Formula	Symmetry	System	Method	Result
NaGaTe2	P-4m2, tetragonal	-	DFT-PBEsol	median photon energy of the optical transitions 3.970 eV
Ga5H9	I4mm, tetragonal	2 GPa	r2SCAN+D3(BJ)	median photon energy of the optical transitions 5.047 eV
Rb2In2As2O	C2/m, monoclinic	-	DFT-r2SCAN	median photon energy of the optical transitions 4.306 eV
rhombohedral silver bismuth selenide	R-3m, rhombohedral	6 GPa	HSE06+BSE	median photon energy of the optical transitions 2.674 eV
BaBiCuTe3	Cmcm, orthorhombic	in the unit cell of BaYCuTe3	DFT-r2SCAN	median photon energy of the optical transitions 3.192 eV
Rb2Ag2ZrSe4	C222, orthorhombic	1 GPa	TASK	median photon energy of the optical transitions 6.601 eV
Cs2SnH5F	I4mm, tetragonal	-	DFT-r2SCAN	median photon energy of the optical transitions 8.430 eV
BeCd3Se2Te2	Pmm2, orthorhombic	in the unit cell of BeHg3Se2Te2	SG4	median photon energy of the optical transitions 4.479 eV
BeMg2SeTe2	Imm2, orthorhombic	+2.4% biaxial strain in (010), no Poisson relaxation	DFT-r2SCAN	median photon energy of the optical transitions 5.688 eV; strain-induced change in total energy 9.755 meV per atom; avg. in-plane stress (+ = tension) 2.289 GPa
PbGe3Te4	R3m, rhombohedral	-	DFT-PBEsol	median photon energy of the optical transitions 1.706 eV
PbBPO5	P3121	+1.2% biaxial strain in the (10-10) plane	DFT-PBEsol	median photon energy of the optical transitions 8.832 eV; strain-induced change in total energy 1.876 meV per atom; avg. in-plane stress (+ = tension) 2.326 GPa
SrGa2P2	P63/mmc	on the lattice of SrAl2P2	DFT-PBEsol	median photon energy of the optical transitions 3.381 eV